According to LC-ωPBE-D3(BJ)/SMD//B3LYP-D4 with no outer waters, the aqueous conversion of [WO2(C2H3O2)(OH)(H2O)2] (distorted octahedral, singlet, ligand bound by 1 carboxyl O) to [WO2(C2H3O2)(OH)(H2O)] (octahedral, singlet, ligand bound by 2 carboxyl O) (balanced by liquid water; ligand, in any protonation state: acetate) (remark: not checked against measurements) has a standard Gibbs free energy change at 25 °C of -6.0 kJ/mol. According to r2SCAN+rVV10 on rescaled r2SCAN geometries, the V_Ti–F complex in Ti<sub>2</sub>AlC (P6<sub>3</sub>/mmc) (remark: not checked against measurements; the lone vacancy reconstructs, with one Al atom moved from its own site to a site of Ti) has a log10 of the vacancy-to-host-atom ratio at which half of the fluorine is trapped at 100 °C of -25.9, a log10 of the vacancy-to-host-atom ratio at which half of the fluorine is trapped at 400 °C of -14.4 and a log10 of the vacancy-to-host-atom ratio at which half of the fluorine is trapped at 800 °C of -9.1. According to B3LYP-D4/C-PCM with 12 explicit outer waters, the neutral complex [Ti(NH<sub>3</sub>)(OH)<sub>4</sub>(H<sub>2</sub>O)] in water (octahedral, singlet) (remark: a structure keeps a stray imaginary mode) has a mean length of the Ti–ammine bonds of 2.271 angstrom, a ⟨r(Ti–O<sub>OH</sub>)⟩ of 1.897 angstrom, a mean bond length ⟨Ti–O<sub>w</sub>⟩ of 2.210 angstrom, a H-bond count with outer waters (solute as donor) of 5 and a H-bond count with outer waters (solute as acceptor) of 5. According to ωB97M-V/SMD//B3LYP-D4, the splitting of Hf(OH)<sub>2</sub>F-OHf(OH)<sub>3</sub> (HfO<sub>2</sub> model cluster) at the Hf–O bond by H<sub>2</sub>O<sub>2</sub> (its O–O bond remaining unbroken) under aqueous conditions (3 further explicit waters, etchant at 1 mol/L, a path on which the metal first binds the new group) (remark: this method missed its lab check; the metal has fewer neighbors than in many solids, so may react far more easily than its film; the metal may hold too few waters; ωB97M-V's barriers on metals are below measured ones; forms with a further bridge, which can be much lower, were left out) has an in vacuo electronic energy contribution to the free energy of activation at 25 °C of 75.6 kJ/mol, an implicit solvation term in ΔG‡ (25 °C) of -12.8 kJ/mol, a ZPE contribution to ΔG‡ at 25 °C of 1.3 kJ/mol, a thermal enthalpy component of the free energy barrier at 25 °C of -2.2 kJ/mol and a ΔG‡ − ΔH‡ at 25 °C (entropic term, −TΔS‡) of 2.5 kJ/mol.